First-principles data

## standard-density a-SiO2 network prepared by the bond-switch technique, reaction Si-O + HF → Si-F + H-O of one molecule with one Si-O bond, at one 1.62 Å bond picked for a low transition state, with the attacked Si bonded to 4 O, and the leaving O to 2 Si at an angle of 122° to the bond
rev-vdW-DF2 on r2SCAN+rVV10 geometries results
remark: not checked against measurements; the glass is a bond-switching model
insertion energy of the intact molecule from the gas phase to a site beside the bond in the empty glass: -0.39 eV

## bare, unpassivated (110) NiAl, W atom (in C5O5W; bonded to 5 C, and to Al and Ni of the surface) of reacted W(CO)6 (split into C5O5W (on Al and Ni) and CO (on Ni)), coverage 1.08 per nm²
r2SCAN+rVV10 results
remark: other products may be lower
shortest W-C bond distance: 1.99 Å
d_max(W–C): 2.07 Å
W–Al(surf) bond length: 2.83 Å
W–Ni(surf) bond length: 2.87 Å
z coordinate relative to the highest non-hydrogen atom of the slab without adsorbate: 2.3 Å

## amorphous InGaZnO4 of low density (5.24 g/cm³), O atom (bonded to 1 In, 2 Ga and 1 Zn; 3.48 Å from the defect) at an O vacancy holding one H (charge +1; as H on metal; the missing O was bonded to 2 In and 1 Ga; nearest metals In at 2.0 Å, Ga at 2.0 Å, In at 2.1 Å, Ga at 3.0 Å and In at 3.5 Å)
r²SCAN results
remark: such values missed their lab check; a learned potential made the glass
¹⁷O quadrupolar coupling constant C_Q: 2.70 MHz
quadrupolar asymmetry: 0.88

## 4H-SiC, O on the C site, 4H polytype, charge +1, spin 1/2, on the hexagonal site of C, about Cs symmetry, nucleus: Si with 4 C at 1.87 to 1.89 Å, 2.89 Å from the atom with the most spin, mean of 2 alike
DD-PBE0 on HSE06 geometries results
remark: the isotropic part lacks core polarization
isotropic HFCC of ²⁹Si: -38.4 MHz
b(²⁹Si) (A∥ = a + 2b): -1.96 MHz

## Ru (0001), bare, RuO4 adsorbed on a full inhibitor layer of N,N-dimethylaniline (bound by PhNMe2 → C8H10N* + ½ H2; 1.9 per nm²), 1.57 nm² cell
r2SCAN+rVV10 results
remark: not checked against measurements
molecular E_ads, negative for exothermic adsorption: -2.67 eV

## zinc-blende BN, Al on the B site, with the pure elements as reservoirs
rev-vdW-DF2 with HSE06 band edges results
remark: not checked against measurements
defect formation energy at mid-gap: 2.60 eV
favored charge state for the Fermi level at the gap center: 0.00 e

## Si(111), with one H on each top Si atom, C atom (in CHF2; bonded to H and 2 F, and to Si of the surface) of reacted CF2 (turned into CHF2 (with H from the slab, on Si)), coverage 0.87 per nm²
r2SCAN ΔSCF on r2SCAN+rVV10 geometries results
remark: not checked against measurements; other products may be lower
C 1s CLS relative to C coordinated to 2 F in an isolated CF2 molecule: -5.14 eV
C 1s BE shift, initial-state part (reference: C bonded to 2 F in gas-phase CF2): -1.42 eV
screening contribution to the C 1s binding energy shift with respect to C bound to 2 F atoms in gaseous CF2: -3.72 eV

## w-AlN, Ru on the Al site
r²SCAN results
remark: this charge state isn't settled
d_NN(Ru–N) at q = -1: 2.12 Å
displacement of Ru from the lattice site in charge state -1: 0.24 Å

## monoclinic HfO2 (P21/c), Co on the Hf site, charge -2, spin 3/2, about C1 symmetry, nucleus: O with 2 Hf at 1.98 to 2.05 Å and 1 Co at 2.09 Å, 2.09 Å from the atom with the most spin
PBEsol on HSE06 geometries results
isotropic hyperfine parameter a for ¹⁷O: -14.8 MHz
axial component of the ¹⁷O hyperfine tensor, (A∥ − A_iso)/2: -3.09 MHz
C_Q(¹⁷O): -1.65 MHz
local spin population from Voronoi analysis: 0.049 electrons

## beta-Si3N4 (P63/m), O on N's site, on the 2c site with 3 Si neighbours at a mean 1.73 Å
HSE06 results
remark: this method missed its lab check
highest stable charge state: 1 e
lowest stable defect charge state: -1 e

## WHF5 on W(110)
optB88-vdW//rev-vdW-DF2 results
remark: the same calculation in rev-vdW-DF2 missed its lab check; some starts fell apart, so it may be short-lived
formation energy w.r.t. W(s) + HF(g) + H2(g): -4.63 eV

## gas-phase dissociation SiMe(OH)⁻ → Si(OH)⁻ + CH3
ωB97M-V//ωB97X-D3(BJ) results
remark: not checked against measurements; more diffuse functions might bind the anion more; the ion is at best metastable
energy change on dissociation at 0 K: 2.84 eV

## zinc-blende GeSi, Sr on the Ge site
r2SCAN with HSE06 band edges results
remark: not converged with the cell's size
ε(−/0) − E_v: 0.46 eV
E_c − ε(−/0): 0.63 eV

## Ir (Fm-3m), in uniaxial strain normal to (100), lateral lattice held
r²SCAN results
minimum acoustic wave modulus ρv_min² (6% strain in tension): 152.7 GPa
minimum acoustic wave modulus ρv_min² (9% strain in tension): 134.0 GPa

## aqueous half-reaction [VOF3(HF)(H2O)] + H⁺ + e⁻ ⇌ [VF4(H2O)2]
LC-ωPBE-D3(BJ)/SMD//B3LYP-D4 with no outer waters results
remark: the same calculation in ωB97M-V/SMD missed its lab check; the method's mean absolute error on like measurements is 0.44 V
standard reduction potential E° versus the standard hydrogen electrode: 1.36 V

## gas-phase reaction [Ga(NMe2)]2 → 2 Ga(NMe2)
ωB97M(2)//PBE0-D3(BJ) results
remark: not checked against measurements
heat of dissociation at 298 K: 85.0 kJ/mol

## bare, unpassivated (100) TiN, O atom (bonded to C; one of 2 alike) of intact adsorbed CoCp(CO)2, coverage 0.86 per nm²
r2SCAN on r2SCAN+rVV10 geometries results
remark: partly dissociated, with a bond stretched by over 18%
initial-state Bader charge of O (no core hole): -1.19 e
Bader charge on O in the core-hole state, including the charge of the hole: -0.76 e
gain in QTAIM electron population of the adsorbate due to the core hole (exaggerates the charge transfer): 0.79
range (max − min) of O 1s shifts over like atoms in the initial-state approximation: 0.14 eV

## ZnCl2 on Ni(111)
RPBE//rev-vdW-DF2 results
remark: the same calculation in rev-vdW-DF2 missed its lab check; some starts fell apart, so it may be short-lived
ΔE_ads (negative for stable adsorption): -0.55 eV
formation energy w.r.t. Zn(s) + HCl(g) + H2(g): -1.61 eV

## gaseous AlMe2(iBu), name: isobutyldimethylaluminium
binary-encounter-Bethe (BEB) theory on Hartree-Fock orbitals with an ωB97M-V threshold results
remark: not checked against measurements
rate coefficient for ionization by electron impact (Maxwell–Boltzmann distribution, k_BT_e = 2 eV): 4.3e-16 m³/s
rate coefficient for ionization by electron impact (Maxwell–Boltzmann distribution, k_BT_e = 3 eV): 3.6e-15 m³/s
rate coefficient for ionization by electron impact (Maxwell–Boltzmann distribution, k_BT_e = 5 eV): 2.5e-14 m³/s
rate coefficient for ionization by electron impact (Maxwell–Boltzmann distribution, k_BT_e = 10 eV): 1.4e-13 m³/s

## monoclinic HfO2(010) between TiN(001) electrodes with 7.5 more O per nm², O atom (bonded to 3 Hf at 2.04 to 2.11 Å; 2.5 Å from the defect's centre; 4.0 Å into the monoclinic HfO2(010) from the electrode's outer plane) at F on O's site (1.6 Å into the monoclinic HfO2(010) from the electrode's outer plane) in a stack
PBEsol ΔSCF on r2SCAN geometries results
remark: atoms' shifts narrowly missed their lab check; one small model of the interface; the shift's zero is unsure by a few tenths of an eV
O 1s core-level shift relative to the mean binding energy 3 to 5.5 Å from the metal in defect-free monoclinic HfO2(010): 0.06 eV
O 1s binding energy shift due to initial-state effects, taking as reference the mean line 3 to 5.5 Å from the metal in the defect-free monoclinic HfO2(010) film: 0.01 eV
final-state contribution to the O 1s core-level shift relative to the average line 3 to 5.5 Å from the metal in defect-free monoclinic HfO2(010): 0.05 eV

## amorphous In-Ga-Zn oxide (In:Ga:Zn = 5:1:3), O atom (neighbours Ga at 1.84 Å (which has 4 O), In at 2.19 Å (6 O), In at 2.28 Å (6 O), Zn at 2.35 Å (5 O); 2.68 Å from the defect) at an O vacancy (charge +2; the missing O was bonded to 2 In and 1 Zn; nearest metals Zn at 2.2 Å, In at 2.3 Å, In at 2.7 Å, Zn at 3.2 Å and In at 3.3 Å), 1 eV broadening, energy scale calibrated to ZnO's measured peak
r2SCAN with half a core hole results
remark: not checked against measurements; a learned potential made the glass
O K-edge absorption cross section at the 1st of 2 peaks: 1.62 Mb
absolute height of the 2nd of 2 peaks in the oxygen K-edge absorption spectrum: 0.86 Mb

## gas-phase dissociative electron attachment e⁻ + NHiPr → MeCH=NH + CH3⁻, parent molecule: isopropylaminyl radical
PBE0-D3(BJ)//ωB97X-D3(BJ) results
remark: not checked against measurements
thermochemical threshold E_th(0 K): 0.90 eV

## D022 Ga3Hf (I4/mmm)
PBEsol results
remark: not checked against measurements
ρ₀λ product along a (constant mean free path approximation): 14.3 ×10⁻¹⁶ Ω m²
ρ₀λ product along c (constant mean free path approximation): 16.1 ×10⁻¹⁶ Ω m²
product of bulk resistivity and electron mean free path, averaged over current directions, with constant mean free path: 14.9 ×10⁻¹⁶ Ω m²

## Cu (Fm-3m), (9 9 -1) surface, unreconstructed, vicinal to (110)
PBEsol results
remark: not checked against measurements
surface energy: 1.9 J/m²

## gas-phase dissociative ionization e⁻ + AlMe(NH3) → Al(NH3)⁺ + CH3 + 2 e⁻
CCSD(T)//ωB97X-D3(BJ) results
remark: not checked against measurements
thermochemical threshold E_th(0 K): 7.92 eV

## In dangling bond (backed by two As and two O) near the interface of Al2O3 on In-terminated InAs(001), 1.0 Å into the InAs from interface 1, the upper cation-terminated (001) face of InAs against Al2O3, total charge 0, reaction: In• + H2 → In-H + H
HSE06 results
remark: one path at one site in one model; the released atom ends up bonded, not free; may include a change elsewhere in the stack; a carrier stays in the bands, so the reacting atoms have another charge; not checked against measurements
barrier for the forward reaction: 1.81 eV
energy of the transition state relative to the final state: 0.82 eV
energy difference between final and initial states, E_f − E_i: 0.99 eV

## TlLa3C (Pm-3m), r2SCAN structure
LAK results
ρ₀λ product (constant mean free path approximation): 41.8 ×10⁻¹⁶ Ω m²

## regular network In-O bond near the interface of a-InGaZn4O7 with an a-Al2O3 overlayer, 2.0 Å into the amorphous InGaZn4O7 from interface 2, total charge 0, reaction: In-O + H2O → In-OH + H-O
HISS results
remark: one path at one site in one model; more than one step, with one saddle converged; not checked against measurements
barrier for the forward reaction: 0.52 eV
energy of the transition state relative to the final state: 0.67 eV

## gas-phase dissociative electron attachment e⁻ + RhCp(NH3) → Rh(NH3)⁻ + Cp
PBE0-D3(BJ)//ωB97X-D3(BJ) results
remark: not checked against measurements
thermochemical threshold E_th(0 K): 3.05 eV

## Cu solute at the Σ9(114)[1-10] STGB in bcc Mo, one solute atom per 0.84 nm²
PBEsol results
remark: only its sign in r2SCAN was checked against measurements
Rice-Wang embrittlement energy per solute atom, signed negative for embrittlers and positive for cohesion enhancers, solute at its lowest-energy site on either fracture surface: -0.60 eV

## AlCl3 adsorbed on the clean GaN(10-10) surface, coverage 1.01 per nm², reacted: split into AlCl2 (on Ga and N) and Cl (on Ga), 1 Al-Cl bond opened
HSE06-D3//r2SCAN+rVV10 results
remark: not checked against measurements; counts from the monomer, though the vapour can be largely dimers; other products may be lower
adsorption energy of the reacted state relative to the gas-phase molecule (negative if exothermic): -3.84 eV

## LuAl2 (Fd-3m), Al interstitial, Al-Al dumbbell on Al's site, oriented about ⟨10-1⟩
r2SCAN + dilute-defect thermodynamics results
remark: not checked against measurements
effective formation energy at 300 °C in the stoichiometric crystal: 4.28 eV
apparent defect formation energy at 300 °C, 0.2 at.% excess Al: 3.71 eV
apparent defect formation energy at 300 °C, 0.2 at.% excess Lu: 4.85 eV